Computed values

Formula  Space group  System  Theory  Remark  Effective mass of electrons [m₀]  experiment
HfSi7C8  Pm  -  PBEsol  doubtful  0.57  -
ordered AlSb0.75P0.25  P-43m  +2% uniaxial strain along [111]  PBE+D3  -  0.21  -
ScGaO3  C2/m  -  LDA  -  0.44  -
ordered Sc0.5Al0.5N  P3m1  -2.4% uniaxial strain along [11-20]  GLLB-SC  -  0.34  -
KScTi2O6  I-42m  -  PBE  -  1.27  -
ordered In0.5Ga0.5S  -  two-dimensional structure, -1% biaxial strain in its plane  RPBE  -  0.24  -
zinc-blende ZnS  -  -2.4% biaxial strain in the (001) plane  r²SCAN  -  0.19  unstrained ZnS (cubic, F-43m): electron mass = 0.34 m_e
ordered WS0.25Se1.75  P3m1  -  rev-vdW-DF2  -  0.54  -
ordered Hf0.5Zr0.5Cl4  P2  +1.5% biaxial strain in the (001) plane  rev-vdW-DF2  doubtful  6.69  -
cubic ZrO2  Fm-3m  -  PBE  -  0.83  -
Mg2CdZnO4  P4/mmm  -  AM05  doubtful: the gap is so narrow that the bands may be inverted  0.20  -
ordered Sn0.25Si0.75O2  Fmm2  at 4 GPa  PBE  -  0.94  -